## NH3* + O* -> NH2* + OH* on Mo (321)
RPBE//rev-vdW-DF2 results
remark: a lower minimum lies just before the saddle
activation energy E_a (reference: reactants adsorbed separately): 0.61 eV

## the reaction Rh(CH3CH(CH2)CH3)(CO)2* + H* → Rh(CO)2* + CH3CH(CH3)CH3* on Al/Rh-terminated RhAl(110)
rev-vdW-DF2 results
remark: this method missed its lab check
activation energy E_a (reference: reactants adsorbed separately): 0.65 eV

## reaction Rh(chd)* + O* → Rh(cyclo[CH2CHCHCHCHCH])* + OH* on Rh(111), chd: 1,3-cyclohexadiene
optB88-vdW//rev-vdW-DF2 results
remark: the same calculation in rev-vdW-DF2 missed its lab check
activation energy E_a (reference: reactants adsorbed separately): 1.00 eV

## cyclo[CCHCHCHCH]_ad + O_ad → cyclo[CCCHCHCH]_ad + OH_ad on the (10-11) surface of Ru
optB88-vdW//rev-vdW-DF2 results
remark: the same calculation in rev-vdW-DF2 missed its lab check
activation energy E_a (reference: reactants adsorbed separately): 1.55 eV

## the reaction IrCl* + H* → Ir* + HCl* on Al/Ir-terminated IrAl(110)
rev-vdW-DF2 results
remark: this method missed its lab check
activation energy E_a (reference: reactants adsorbed separately): 2.03 eV

## the reaction acac* + N2H4* → Hacac* + NH2NH* on Ir(111), Hacac: acetylacetone (enol), acac: acetylacetonate
r2SCAN+rVV10//rev-vdW-DF2 results
remark: the same calculation in rev-vdW-DF2 missed its lab check
activation energy E_a (reference: reactants adsorbed separately): 0.18 eV

## surface reaction C5H5* + O* → cyclo[CCHCHCHCH]* + OH* over Co(0001)
RPBE//rev-vdW-DF2 results
activation energy E_a (reference: reactants adsorbed separately): 1.43 eV

## reaction Ti(Cp)* + H* → Ti* + CpH* on Al-terminated γ-TiAl(110)
rev-vdW-DF2 results
remark: this method missed its lab check; only an estimate, as no saddle converged
activation energy E_a (reference: reactants adsorbed separately): 2.95 eV